Computed values

Q: What does B3LYP-D4/C-PCM with no outer waters give for [TiO(H3SiO4)2(OH)2]2− in water (distorted square pyramidal, singlet, ligand bound by 2 O, protonated at O ×6; ligand, in any protonation state: silicate)?
A: The shortest Ti–O(ligand) bond length is 2.010 Å, the longest Ti–O_L bond length is 2.035 Å, the titanium–oxo bond distance is 1.688 Å, the shortest Ti–OH bond length is 1.945 Å and the maximum Ti–O bond length to a hydroxide ligand is 1.998 Å.